| Formula | Space group | Case | Functional | Remark | Result |
|---|---|---|---|---|---|
| WMoS4 | - | sheet, +2% uniaxial strain in its plane, at right angles to a shortest lattice vector | HSE | - | calculated min. direct gap 2.260 eV |
| monoclinic Al4Ga3P2As5 | Cm | - | GFN1-xTB (tight binding) | - | atomic volume 22.3 Å³/atom |
| hexagonal ordered InGa0.5Al0.5S3 | P-6m2 | at 2 GPa | GGA-PBE | - | volumetric change -2.451 % |
| orthorhombic titanium tin selenide (TiSnSe4) | Cmmm | - | GGA-PBEsol | - | atomic volume 24.6 Å³/atom |
| tetragonal thorium palladium silicide (ThPd2Si2) | I4/mmm | biaxially strained by +2.4% in the (001) plane, cell otherwise fixed | GGA-PBEsol | without LO-TO splitting | maximum zone-center phonon frequency (no LO-TO splitting) 384 cm⁻¹ |
| trigonal ordered Cd0.5Zn0.5Te | P3m1 | - | PBEsol0 | - | calculated min. direct gap 2.039 eV |
| tetragonal barium oxide | P4/nmm | - | PBE+D3(BJ) | doubtful | hole effective mass (harmonic mean over directions) 1.615 m0 |
| monoclinic ordered Mg0.5Zn0.5SiN2 | P21 | (001) in-plane biaxial strain of -0.75% | PBEsol+D3 | - | calculated VBM–CBM gap 3.85 eV |
| monoclinic ordered InP0.25As0.5Sb0.25 | Pm | -1% axial strain in the [010] direction | MACE-MPA-0 (machine-learned potential) | - | atomic volume 30.2 Å³/atom |
| cubic La-Au-Cd-Cu compound LaAuCdCu | F-43m | at 6 GPa | GGA-PBEsol | - | atomic volume 19.8 Å³/atom |
| CaTiFe4 | F-43m | on the lattice of CaZrFe4 | GGA-PBE | doubtful | DOS near EF (about ±0.2 eV) 0.751 states/eV per atom; spin polarization near the Fermi level 23.94 %; largest on-site spin moment 1.910 Bohr magnetons |
| tetragonal lanthanum silver tantalum oxide (LaAgTa2O7) | I-4m2 | -3% axial strain in the [110] direction | optB88-vdW | - | hole effective mass (harmonic mean over directions) 3.260 m0 |